Relaxed structures from a DFT study of these cases:
- an O vacancy with added H near the interface of Al2O3 on In-terminated InP(001)
- an O vacancy near the interface of Al2O3 on In-terminated InP(001)

They can include metastable forms and reference structures, such as a clean host or a free molecule. Learned potentials proposed many of the starting structures, and made any amorphous part.

A periodic cell (Al58H3In56O97P48, net moment 1 μB), relaxed in HSE06:
262
Lattice="11.8136 0 0 0 11.8136 0 0.3338 0.4991 31.6408" pbc="T T T"
In 6.446 5.749 0
In 0.526 0.149 0.075
In 8.983 3.092 0.148
O 7.881 10.82 0.107
In 2.759 3.344 0.23
In 11.49 6.339 0.163
In 6.083 0.03 0.442
In 8.927 9.23 0.928
In 2.941 9.097 0.965
P 4.536 4.756 1.546
P 7.431 1.778 1.691
P 10.301 4.664 1.687
P 1.558 1.724 1.809
P 1.37 7.423 1.826
P 7.323 7.484 1.778
P 10.655 10.776 1.857
P 4.553 10.63 2.032
In 5.907 3.265 3.136
In 8.976 0.304 3.2
In 11.825 3.196 3.176
In 3.065 6.069 3.206
In 8.854 6.084 3.257
In 0.055 9.104 3.312
In 2.979 0.324 3.377
In 5.975 8.984 3.369
P 4.548 1.766 4.726
P 10.381 1.765 4.735
P 1.552 4.611 4.668
P 7.391 4.623 4.728
P 10.374 7.569 4.703
P 7.51 10.559 4.669
P 4.427 7.566 4.77
P 1.562 10.547 4.778
In 6.003 0.206 6.159
In 11.846 0.227 6.182
In 3.006 3.168 6.202
In 8.888 3.181 6.219
In 0.077 6.101 6.156
In 5.948 6.103 6.218
In 8.93 9.068 6.188
In 3.006 9.075 6.261
P 1.535 1.673 7.658
P 7.445 1.668 7.678
P 4.477 4.627 7.682
P 10.406 4.643 7.656
P 1.52 7.57 7.675
P 7.44 7.597 7.656
P 10.394 10.542 7.66
P 4.52 10.558 7.663
In 3.012 0.196 9.139
In 5.957 3.143 9.146
In 11.857 3.133 9.135
In 3.003 6.096 9.148
In 8.93 6.12 9.128
In 11.852 9.05 9.139
In 5.967 9.06 9.148
In 8.919 0.186 9.153
P 10.403 1.647 10.625
P 4.487 1.667 10.614
P 1.523 4.611 10.597
P 7.455 4.63 10.588
P 4.504 7.55 10.608
P 10.398 7.57 10.628
P 1.518 10.525 10.596
P 7.441 10.524 10.622
In 2.978 9.011 12.034
In 5.981 0.208 12.097
In 2.992 3.139 12.071
In 8.913 3.144 12.069
In 5.998 6.087 12.101
In 11.865 6.059 12.094
In 8.905 9.038 12.097
In 11.86 11.964 12.128
P 4.519 4.571 13.54
P 1.55 7.524 13.549
P 4.454 10.493 13.459
P 1.521 1.685 13.55
P 7.451 1.702 13.565
P 10.402 4.574 13.569
P 7.478 7.541 13.604
P 10.342 10.498 13.591
In 3.002 11.963 14.938
In 3.084 6.068 14.989
In 11.8 8.928 15.006
In 5.959 9.106 14.951
In 8.957 0.285 15.088
In 11.79 3.045 15.095
In 5.92 3.087 15.089
In 8.923 5.983 15.082
P 1.389 10.563 16.312
P 1.611 4.561 16.439
P 7.278 10.701 16.414
P 4.628 1.362 16.503
P 4.629 7.519 16.465
P 7.435 4.532 16.611
P 10.454 7.367 16.612
P 10.518 1.524 16.664
In 2.95 9.02 17.487
In 8.88 9.132 17.505
In 3.027 2.862 17.646
In 8.976 2.972 18.044
In 6.423 6.435 17.962
In 0.453 6.054 18.121
O 1.457 7.811 18.37
In 11.87 11.389 18.469
In 6.255 12.064 18.505
O 9.878 10.63 18.569
O 7.393 8.12 18.659
H 1.56 2.271 18.822
O 7.854 1.522 19.156
O 4.396 3.176 19.181
H 9.695 4.088 19.169
O 2.447 10.106 19.236
O 3.368 5.879 19.655
O 4.465 0.443 19.817
Al 1.255 8.779 19.817
O 7.45 10.696 19.788
O 0.554 4.714 19.85
O 6.048 5.743 19.947
O 4.998 9.472 19.853
Al 4.584 4.717 19.963
Al 6.672 9.129 19.95
Al 1.056 3.055 20.249
Al 9.188 10.826 20.156
O 11.763 9.822 20.265
Al 3.784 10.639 20.27
O 11.772 7.276 20.613
Al 4.369 2.093 20.732
Al 7.943 1.529 20.951
O 11.389 2.438 20.987
O 6.21 2.164 21.139
Al 3.094 6.746 21.102
O 2.338 8.284 21.127
O 9.603 0.453 21.228
O 2.525 2.913 21.21
Al 0.356 5.725 21.289
O 9.348 9.494 21.288
O 7.016 8.133 21.411
Al 6.11 6.622 21.528
Al 10.945 8.643 21.476
O 4.702 3.979 21.586
O 8.499 3.122 21.678
O 3.045 10.652 21.965
Al 10.218 3.389 22.063
Al 6.596 3.68 22.134
O 2.019 5.645 22.061
Al 11.242 0.987 22.154
O 4.479 6.821 22.166
O 7.373 12.092 22.206
O 10.865 5.024 22.302
O 4.229 1.131 22.368
Al 3.014 4.1 22.552
O 6.868 5.411 22.563
O 9.877 7.544 22.619
Al 8.379 8.556 22.575
Al 2.112 9.24 22.605
O 1.172 0.918 22.662
Al 5.918 1.083 22.832
O 0.307 9.119 22.783
Al 2.8 12.072 23.037
Al 8.878 11.574 23.108
O 10.741 11.499 23.322
O 10.837 2.337 23.382
O 6.434 2.69 23.584
Al 10.203 6.149 23.621
O 1.576 3.755 23.767
O 2.868 8.143 23.794
O 8.516 9.967 23.757
O 4.085 4.751 23.866
Al 3.783 6.581 23.965
O 7.594 7.714 24
Al 1.177 2.065 24.065
Al 11.782 10.299 24.051
O 8.76 1.155 24.23
Al 7.197 6.035 24.229
O 1.807 10.424 24.27
O 8.914 5.245 24.414
O 6.106 0.449 24.602
O 2.792 1.259 24.57
O 11.69 6.402 24.575
Al 7.242 1.787 24.841
Al 1.143 5.148 24.86
O 5.287 6.851 24.85
Al 10.228 1.706 25.139
Al 2.411 9.028 25.247
Al 8.18 8.969 25.236
O 12.024 1.502 25.409
Al 5.005 4.593 25.369
O 6.754 4.787 25.399
O 2.581 5.987 25.376
O 10.979 9.618 25.446
O 6.36 9.592 25.552
O 9.451 7.62 25.718
Al 8.484 4.188 25.886
Al 11.365 7.811 25.86
O 10.18 3.381 25.97
Al 5.407 8.19 26.028
Al 3.704 1.426 26.098
O 4.612 2.993 26.12
Al 6.073 11.254 26.078
O 7.795 2.559 26.261
O 1.014 4.322 26.44
O 1.246 8.366 26.362
O 3.738 8.789 26.354
O 9.722 0.524 26.522
O 8.578 9.762 26.845
O 4.562 11.833 26.758
Al 10.25 10.567 26.901
Al 0.729 1.037 27.006
O 4.486 5.357 26.992
Al 2.605 5.127 27.13
Al 11.387 3.654 27.246
O 11.099 6.59 27.189
Al 9.335 6.693 27.213
O 6.558 7.489 27.227
O 12.059 11.232 27.233
O 2.377 1.481 27.304
O 8.645 5.102 27.426
O 6.928 12.135 27.404
Al 8.408 1.345 27.612
Al 2.6 8.127 27.733
Al 4.807 3.684 27.877
O 11.52 2.056 28.042
O 1.924 6.469 28.093
Al 7.657 8.905 28.214
O 3.067 3.832 28.346
Al 5.551 6.366 28.252
O 10.808 9.494 28.419
O 4.154 7.577 28.523
Al 5.382 12.204 28.542
O 4.877 2.11 28.601
O 6.155 4.668 28.621
Al 12.088 6.189 28.558
O 8.85 7.528 28.625
O 6.084 9.724 28.584
O 8.568 2.739 28.757
O 11.671 4.488 28.819
O 2.006 9.574 28.829
Al 0.416 10.422 28.764
Al 3.06 1.974 28.944
Al 7.883 4.311 28.902
O 9.205 12.188 29.059
O 3.686 11.995 29.338
Al 10.662 1.278 29.424
Al 5.179 8.594 29.541
Al 10.004 8.453 29.66
O 8.47 9.591 29.711
O 11.491 7.177 29.802
O 6.117 7.13 29.917
O 11.798 11.764 29.891
Al 3.03 10.543 29.953
Al 8.041 11.245 29.992
O 6.445 12.064 30.022
O 1.722 2.192 30.125
Al 0.563 3.537 30.178
O 8.11 4.873 30.614
O 10.899 2.542 30.719
O 4.179 9.41 30.685
H 4.241 3.056 30.819
O 1.286 4.772 31.197
O 10.335 8.459 31.415
O 2.114 10.854 31.409

A periodic cell (Al58H3In56O97P48, net moment 1 μB), relaxed in HSE06:
262
Lattice="11.8136 0 0 0 11.8136 0 0.3338 0.4991 31.6408" pbc="T T T"
In 6.456 5.74 0.015
In 0.534 0.146 0.086
O 7.882 10.817 0.115
In 8.996 3.082 0.161
In 2.771 3.336 0.239
In 11.493 6.34 0.184
In 6.086 0.036 0.44
In 8.934 9.235 0.938
In 2.95 9.103 0.986
P 4.535 4.765 1.555
P 7.429 1.784 1.698
P 10.302 4.668 1.699
P 1.557 1.731 1.822
P 1.37 7.434 1.841
P 7.325 7.492 1.785
P 10.655 10.789 1.867
P 4.558 10.648 2.041
In 5.909 3.278 3.142
In 8.975 0.319 3.208
In 11.831 3.211 3.186
In 3.068 6.084 3.215
In 8.857 6.099 3.264
In 0.057 9.121 3.322
In 2.984 0.342 3.386
In 5.98 9.001 3.373
P 4.545 1.792 4.736
P 10.375 1.79 4.739
P 1.548 4.637 4.679
P 7.386 4.646 4.732
P 10.369 7.593 4.711
P 7.505 10.584 4.678
P 4.423 7.593 4.774
P 1.559 10.573 4.785
In 6 0.236 6.167
In 11.844 0.26 6.181
In 3.005 3.2 6.209
In 8.885 3.212 6.222
In 0.075 6.133 6.165
In 5.946 6.134 6.217
In 8.929 9.098 6.193
In 3.005 9.108 6.264
P 1.523 1.712 7.659
P 7.437 1.709 7.684
P 4.471 4.669 7.684
P 10.394 4.683 7.661
P 1.511 7.615 7.681
P 7.43 7.634 7.657
P 4.509 10.598 7.671
P 10.389 10.582 7.66
In 2.998 0.242 9.142
In 5.953 3.193 9.148
In 11.852 3.179 9.135
In 3 6.146 9.146
In 8.917 6.165 9.132
In 5.958 9.1 9.148
In 11.847 9.104 9.144
In 8.918 0.23 9.15
P 4.465 1.729 10.607
P 10.39 1.702 10.626
P 1.508 4.673 10.59
P 7.436 4.689 10.6
P 4.493 7.601 10.614
P 10.381 7.628 10.624
P 1.503 10.584 10.612
P 7.435 10.571 10.612
In 2.967 9.063 12.039
In 11.846 0.224 12.139
In 5.966 0.262 12.061
In 2.987 3.22 12.065
In 8.908 3.206 12.067
In 5.978 6.146 12.122
In 11.855 6.128 12.083
In 8.888 9.088 12.097
P 4.459 10.552 13.438
P 1.507 1.784 13.544
P 7.4 1.781 13.531
P 4.481 4.651 13.568
P 10.384 4.659 13.56
P 1.538 7.577 13.553
P 7.465 7.601 13.621
P 10.328 10.552 13.589
In 3.038 0.262 14.885
In 8.875 0.327 15.008
In 3.032 6.125 15.045
In 11.782 8.969 15.008
In 5.93 9.16 14.956
In 5.876 3.141 15.095
In 11.851 3.227 15.085
In 8.919 6.052 15.106
P 1.41 10.658 16.209
P 7.27 10.749 16.418
P 4.62 1.415 16.508
P 10.37 1.734 16.508
P 4.589 7.609 16.49
P 7.391 4.609 16.608
P 1.557 4.708 16.582
P 10.46 7.422 16.631
In 2.922 9.15 17.482
In 8.888 9.189 17.497
In 3.03 2.94 17.638
In 6.392 6.51 17.972
In 11.702 11.83 17.982
In 8.896 3.082 18.079
In 0.399 6.24 18.364
O 1.4 8.03 18.417
O 10.024 10.639 18.495
In 6.352 12.008 18.565
O 7.436 8.143 18.667
H 1.597 2.249 18.818
O 7.899 1.545 19.152
O 4.407 3.225 19.173
H 9.706 4.14 19.189
O 2.545 10.263 19.26
O 3.33 5.912 19.665
O 4.567 0.493 19.822
Al 1.297 9.094 19.814
O 7.683 10.672 19.772
O 0.577 4.647 19.897
O 6.023 5.786 19.941
O 5.142 9.599 19.887
Al 4.564 4.759 19.973
Al 6.803 9.163 19.996
Al 9.488 10.703 20.168
Al 1.089 3 20.26
Al 3.888 10.71 20.316
O 11.682 9.819 20.434
O 11.661 7.107 20.581
Al 4.433 2.136 20.725
Al 8.009 1.466 20.945
O 11.428 2.365 20.996
O 6.272 2.157 21.136
Al 3.044 6.788 21.107
O 2.268 8.329 21.109
O 9.681 0.379 21.245
O 2.558 2.892 21.221
Al 0.358 5.633 21.34
O 9.372 9.374 21.311
O 7.032 8.114 21.439
Al 6.104 6.621 21.539
Al 10.97 8.512 21.522
O 4.731 3.966 21.574
O 8.561 3.061 21.687
O 3.096 10.639 21.999
Al 10.271 3.306 22.086
Al 6.651 3.653 22.132
O 2.027 5.643 22.092
Al 11.289 0.899 22.157
O 4.46 6.822 22.15
O 7.413 12.056 22.199
O 4.278 1.133 22.355
O 10.895 4.934 22.372
Al 3.03 4.079 22.559
O 6.881 5.392 22.555
Al 8.401 8.492 22.605
Al 2.112 9.233 22.642
O 1.212 0.875 22.654
O 9.88 7.452 22.67
Al 5.966 1.066 22.82
O 0.314 8.982 22.861
Al 2.853 12.09 23.026
Al 8.912 11.517 23.108
O 10.777 11.429 23.343
O 10.907 2.262 23.403
O 6.486 2.664 23.582
Al 10.219 6.067 23.664
O 1.59 3.72 23.771
O 2.886 8.111 23.8
O 8.537 9.917 23.772
O 4.101 4.73 23.859
Al 3.782 6.551 23.956
O 7.588 7.671 24.027
Al 1.159 2.029 24.058
Al 11.781 10.21 24.081
O 8.8 1.11 24.227
Al 7.217 5.985 24.236
O 1.796 10.36 24.288
O 8.912 5.182 24.434
O 6.14 0.417 24.59
O 2.807 1.24 24.566
O 11.696 6.342 24.618
Al 7.282 1.746 24.834
Al 1.16 5.1 24.877
O 5.275 6.802 24.867
Al 10.252 1.656 25.162
Al 8.184 8.927 25.256
Al 2.411 8.974 25.264
O 12.046 1.462 25.432
Al 4.997 4.612 25.388
O 6.753 4.759 25.42
O 2.596 5.943 25.389
O 10.973 9.565 25.487
O 6.359 9.56 25.56
O 9.445 7.569 25.741
Al 8.484 4.145 25.91
Al 11.365 7.76 25.885
O 10.19 3.339 25.986
Al 5.408 8.154 26.034
Al 3.708 1.419 26.099
O 4.599 2.998 26.129
Al 6.08 11.229 26.071
O 7.805 2.514 26.266
O 1.248 8.317 26.384
O 3.739 8.746 26.374
O 9.727 0.484 26.539
O 1.028 4.281 26.459
O 4.572 11.822 26.747
O 8.576 9.723 26.865
Al 10.251 10.527 26.925
Al 0.743 0.998 27.027
O 4.485 5.347 27.027
Al 2.608 5.096 27.154
O 11.094 6.554 27.221
Al 9.331 6.657 27.242
O 6.549 7.465 27.247
O 2.387 1.457 27.313
Al 11.399 3.616 27.261
O 12.065 11.196 27.256
O 8.644 5.064 27.446
O 6.935 12.096 27.41
Al 8.41 1.31 27.624
Al 2.6 8.094 27.759
Al 4.811 3.664 27.89
O 11.527 2.019 28.06
O 1.923 6.436 28.117
Al 7.648 8.876 28.233
Al 5.546 6.346 28.28
O 3.073 3.805 28.372
O 10.805 9.466 28.445
Al 5.387 12.176 28.539
O 4.885 2.084 28.604
O 6.153 4.647 28.647
Al 12.088 6.156 28.585
O 8.842 7.498 28.65
O 4.147 7.554 28.562
O 6.079 9.705 28.602
O 8.555 2.706 28.771
O 11.676 4.452 28.835
Al 0.415 10.391 28.79
Al 7.878 4.281 28.922
O 2.005 9.544 28.854
Al 3.069 1.946 28.951
O 9.209 12.159 29.072
O 3.692 11.967 29.336
Al 10.666 1.248 29.44
Al 5.177 8.577 29.564
Al 9.997 8.428 29.681
O 8.463 9.565 29.731
O 11.481 7.145 29.825
O 6.124 7.118 29.936
O 11.799 11.736 29.913
Al 3.033 10.523 29.966
Al 8.039 11.222 30.002
O 6.446 12.047 30.026
O 1.732 2.162 30.139
Al 0.574 3.509 30.192
O 8.116 4.856 30.63
O 10.906 2.517 30.735
O 4.183 9.398 30.71
H 4.26 3.029 30.848
O 1.295 4.749 31.206
O 10.345 8.457 31.433
O 2.124 10.852 31.423

A periodic cell (Al58H3In56O97P48, charge -1), relaxed in HSE06:
262
Lattice="11.8136 0 0 0 11.8136 0 0.3338 0.4991 31.6408" pbc="T T T"
In 6.447 5.748 -0.001
In 0.53 0.15 0.074
In 8.988 3.091 0.143
O 7.877 10.819 0.103
In 2.763 3.345 0.229
In 11.49 6.344 0.165
In 6.084 0.039 0.436
In 8.932 9.239 0.925
In 2.948 9.106 0.972
P 4.533 4.769 1.544
P 7.429 1.79 1.686
P 10.299 4.672 1.683
P 1.556 1.734 1.81
P 1.369 7.436 1.826
P 7.324 7.495 1.771
P 10.654 10.792 1.854
P 4.555 10.648 2.031
In 5.911 3.284 3.135
In 8.978 0.324 3.2
In 11.83 3.216 3.176
In 3.069 6.089 3.207
In 8.858 6.103 3.253
In 0.059 9.125 3.312
In 2.984 0.345 3.378
In 5.983 9.004 3.365
P 4.55 1.794 4.724
P 10.38 1.793 4.729
P 1.552 4.638 4.666
P 7.391 4.65 4.721
P 10.374 7.595 4.698
P 7.511 10.586 4.666
P 4.428 7.595 4.763
P 1.563 10.575 4.775
In 6.008 0.239 6.162
In 11.851 0.264 6.179
In 3.011 3.202 6.203
In 8.892 3.216 6.219
In 0.081 6.136 6.159
In 5.953 6.137 6.215
In 8.936 9.101 6.188
In 3.012 9.11 6.261
P 7.441 7.636 7.646
P 1.534 1.715 7.651
P 7.446 1.709 7.674
P 4.479 4.668 7.674
P 10.405 4.684 7.651
P 1.521 7.613 7.67
P 4.519 10.598 7.659
P 10.398 10.584 7.651
In 3.012 0.243 9.142
In 5.961 3.192 9.147
In 11.863 3.184 9.139
In 3.009 6.143 9.149
In 8.931 6.168 9.131
In 5.973 9.105 9.148
In 11.86 9.105 9.142
In 8.929 0.233 9.153
P 4.48 1.724 10.602
P 10.406 1.701 10.618
P 1.522 4.672 10.591
P 7.452 4.686 10.584
P 4.507 7.601 10.6
P 10.397 7.631 10.614
P 1.519 10.583 10.599
P 7.447 10.574 10.609
In 2.988 9.067 12.039
In 11.865 0.22 12.145
In 5.985 0.266 12.08
In 2.99 3.2 12.075
In 8.921 3.206 12.07
In 5.998 6.145 12.112
In 11.872 6.137 12.094
In 8.914 9.098 12.102
P 4.476 10.551 13.441
P 7.439 1.769 13.536
P 4.504 4.641 13.542
P 10.403 4.655 13.547
P 1.548 7.602 13.548
P 1.523 1.763 13.553
P 7.486 7.6 13.599
P 10.343 10.563 13.588
In 3.001 12.003 14.927
In 3.058 6.131 15.008
In 11.839 9.042 15.04
In 5.968 9.166 14.954
In 8.953 0.37 15.071
In 5.916 3.148 15.08
In 11.794 3.155 15.104
In 8.942 6.055 15.094
P 1.351 10.734 16.339
P 7.313 10.743 16.411
P 4.639 1.42 16.475
P 1.586 4.672 16.489
P 4.617 7.595 16.458
P 10.496 1.622 16.615
P 7.428 4.601 16.598
P 10.486 7.428 16.606
In 2.905 9.128 17.392
In 8.936 9.192 17.522
In 3.04 2.933 17.613
In 8.963 3.024 18.035
In 6.412 6.497 17.954
In 0.421 6.146 18.262
O 1.474 7.896 18.363
In 6.296 12.077 18.489
O 9.951 10.635 18.6
H 1.638 2.302 18.749
O 7.42 8.153 18.654
In 11.896 11.747 18.721
O 7.864 1.55 19.157
O 4.429 3.174 19.164
H 9.646 4.129 19.194
O 2.543 10.158 19.225
O 3.353 5.854 19.642
O 4.527 0.437 19.816
Al 1.351 8.924 19.77
O 7.497 10.702 19.806
O 0.571 4.615 19.852
Al 4.589 4.712 19.949
O 6.038 5.757 19.933
O 5.048 9.455 19.939
Al 6.722 9.133 19.976
Al 1.058 2.946 20.214
Al 9.245 10.77 20.171
Al 3.852 10.645 20.295
O 11.791 9.733 20.373
O 11.672 7.097 20.562
Al 4.38 2.086 20.71
Al 7.944 1.492 20.951
O 11.38 2.412 21.013
O 6.217 2.146 21.147
Al 3.067 6.723 21.083
O 2.296 8.253 21.109
O 2.536 2.858 21.189
O 9.593 0.409 21.262
Al 0.349 5.608 21.29
O 9.37 9.423 21.291
O 7.037 8.1 21.422
Al 6.102 6.611 21.521
Al 10.972 8.528 21.458
O 4.703 3.961 21.573
O 8.502 3.08 21.706
O 3.052 10.614 21.975
Al 11.262 0.918 22.12
Al 10.222 3.325 22.09
Al 6.603 3.654 22.134
O 2.019 5.603 22.06
O 4.463 6.796 22.148
O 7.365 12.068 22.22
O 10.876 4.946 22.349
O 4.23 1.107 22.359
Al 3.013 4.058 22.53
O 6.861 5.39 22.557
O 9.869 7.473 22.631
Al 8.399 8.511 22.578
Al 2.09 9.2 22.597
O 1.18 0.88 22.654
Al 5.915 1.067 22.826
O 0.296 8.989 22.836
Al 2.804 12.049 23.025
Al 8.887 11.541 23.094
O 10.756 11.445 23.315
O 10.864 2.271 23.402
O 6.432 2.671 23.59
Al 10.21 6.086 23.624
O 1.576 3.714 23.761
O 2.867 8.106 23.785
O 8.523 9.933 23.757
O 4.079 4.718 23.854
Al 3.776 6.546 23.937
Al 1.145 2.027 24.048
O 7.585 7.686 24.012
Al 11.765 10.224 24.042
O 8.768 1.115 24.235
Al 7.203 6.001 24.222
O 1.784 10.375 24.265
O 8.907 5.205 24.422
O 6.099 0.431 24.606
O 2.784 1.223 24.567
O 11.682 6.353 24.596
Al 7.249 1.756 24.83
O 5.268 6.813 24.847
Al 1.145 5.104 24.852
Al 10.234 1.668 25.14
Al 8.175 8.942 25.234
Al 2.398 8.985 25.235
O 12.028 1.478 25.426
Al 4.992 4.589 25.364
O 6.745 4.768 25.406
O 2.579 5.948 25.375
O 10.967 9.582 25.462
O 6.349 9.57 25.552
O 9.438 7.592 25.729
Al 8.473 4.157 25.891
Al 11.355 7.772 25.858
O 10.171 3.347 25.979
Al 5.397 8.161 26.011
Al 3.697 1.408 26.086
O 4.593 2.985 26.122
Al 6.067 11.234 26.076
O 7.785 2.528 26.259
O 3.727 8.757 26.35
O 1.011 4.291 26.442
O 1.238 8.329 26.364
O 9.719 0.497 26.533
O 8.567 9.738 26.848
O 4.559 11.821 26.762
Al 10.244 10.538 26.901
Al 0.732 1.008 27.013
O 4.477 5.343 27.001
Al 2.595 5.104 27.127
Al 11.386 3.623 27.244
O 11.086 6.566 27.2
Al 9.323 6.669 27.221
O 6.538 7.473 27.23
O 12.056 11.206 27.242
O 2.378 1.459 27.306
O 8.632 5.078 27.43
O 6.925 12.107 27.411
Al 8.402 1.324 27.611
Al 2.589 8.102 27.73
Al 4.798 3.668 27.874
O 11.522 2.03 28.052
O 1.915 6.444 28.096
Al 7.641 8.886 28.212
Al 5.534 6.35 28.254
O 3.058 3.813 28.352
O 10.797 9.475 28.428
O 4.137 7.561 28.536
Al 5.375 12.188 28.536
O 4.875 2.096 28.607
O 6.142 4.654 28.63
Al 12.079 6.165 28.562
O 8.834 7.508 28.632
O 6.073 9.71 28.591
O 8.548 2.719 28.761
O 11.666 4.462 28.819
O 1.996 9.552 28.837
Al 0.407 10.399 28.772
Al 3.057 1.955 28.94
Al 7.869 4.293 28.904
O 9.199 12.173 29.067
O 3.681 11.978 29.338
Al 10.659 1.255 29.428
Al 5.167 8.58 29.543
Al 9.99 8.436 29.662
O 8.456 9.573 29.715
O 11.474 7.15 29.807
O 6.108 7.119 29.919
O 11.793 11.743 29.9
Al 3.022 10.527 29.952
Al 8.029 11.229 29.989
O 6.435 12.051 30.022
O 1.724 2.173 30.13
Al 0.565 3.519 30.175
O 8.107 4.866 30.613
O 10.899 2.526 30.722
O 4.173 9.399 30.691
H 4.251 3.05 30.83
O 1.287 4.758 31.192
O 10.341 8.465 31.414
O 2.114 10.851 31.412
